Calculated properties

Compound  Space group  Functional  Remark  Result
CsAgH3  No. 139  BEEF-vdW  -  mh* (harmonic average over directions) 0.758 m₀
GaAl4As3Sb2  No. 160  DFT-PBEsol  -  mh* (harmonic average over directions) 0.160 m₀; Hill-averaged shear modulus GH 35.06 GPa; E_VRH 88.68 GPa; elastic stiffness coefficient c11 115.8 GPa; elastic stiffness coefficient c12 39.09 GPa
Mg2Cd3S3Se2  No. 160  DFT-r2SCAN  -  mh* (harmonic average over directions) 0.439 m₀
FrK2F3  No. 164  DFT-HSE06  doubtful  mh* (harmonic average over directions) 5.774 m₀